First-principles data

* Bi$_{2}$INdO$_{4}$ [P4/mmm], at 600 kelvin: r2SCAN lattice thermal conductivity along the a axis within a single 100 nm grain 3.0 W m⁻¹ K⁻¹, lattice thermal conductivity κ$_{L}$ of an individual 100 nm crystallite along the b axis 3.0 W m⁻¹ K⁻¹, c-axis κ$_{ph}$ within one 100 nm crystallite 0.58 W m⁻¹ K⁻¹
* AuCs$_{3}$Ge$_{4}$ [Pmmn], positive charge carriers (holes): r²SCAN + SOC (remark: The undoped crystal's own electrons and holes change the coefficient by 10 μV/K or more up to 10¹⁸ per cm³ at 900 K, and the second set's often at heavier doping and lower temperature too. Those values hang on the gap, and on giving electrons and holes the same relaxation time. r2SCAN usually makes a gap too narrow. HSE06 gives these bands a gap of 1.24 eV) S (300 K, doping 1e+18 cm⁻³) 610 μV K⁻¹, S (300 K, doping 1e+19 cm⁻³) 412 μV K⁻¹, S (300 K, doping 1e+20 cm⁻³) 218 μV K⁻¹, S (300 K, doping 1e+21 cm⁻³) 65 μV K⁻¹
* Al$_{4}$Co$_{3}$Fe [P4/mmm]: r2SCAN max. phonon frequency 431 cm^-1, average phonon wavenumber 276 cm^-1, Debye temp. (from avg. phonon frequency) 530 K, maximum phonon gap 15 cm^-1, zero-point vibrational energy (ZPVE) 51.4 meV atom⁻¹, gravimetric heat capacity at constant volume (298 K) 0.502 J/(g K)
* BF$_{4}$H$_{3}$O [P$\bar{1}$]: r²SCAN+rVV10 (remark: without LO-TO splitting) highest-frequency Γ mode without LO–TO splitting 3277 cm^-1
* CdIn2SnAs4 [I-42m]: HSE06 + SOC Seebeck coefficient S of the undoped material at room temperature -429 μV K⁻¹, Seebeck coefficient S of the undoped material at 600 K -210 μV K⁻¹, Seebeck coefficient S of the undoped material at 900 K -141 μV K⁻¹
* α-quartz-type iron phosphate: r²SCAN+U and HSE06 band center of the strongest IR absorption 1004 cm^-1, I$_{IR}$ of the strongest band 2770 km/mol, sum of infrared (IR) band intensities 6210 km/mol, highest polar LO phonon frequency 1175 cm^-1
* TlPrTe2 [R-3m], holes: r²SCAN + SOC (remark: The undoped crystal's own electrons and holes change the coefficient by 10 μV/K or more up to 10¹⁸ per cm³ at 900 K, and the second set's often at heavier doping and lower temperature too. Those values hang on the gap, and on giving electrons and holes the same relaxation time. r2SCAN usually makes a gap too narrow. In the DFT code and without spin-orbit coupling, HSE06 gives these bands a gap of 0.95 eV) S (900 K, doping 1e+18 cm⁻³) 245 μV K⁻¹, S (900 K, doping 1e+19 cm⁻³) 250 μV K⁻¹, S (900 K, doping 1e+20 cm⁻³) 108 μV K⁻¹
* AsCsHgS$_{3}$ [P2$_{1}$/c], at 300 kelvin: r²SCAN+rVV10 median heat-carrier MFP 19 nm, thermal-conductivity-weighted median phonon group velocity 1.3 km/s, median τ$_{ph}$ (heat carriers) 11 ps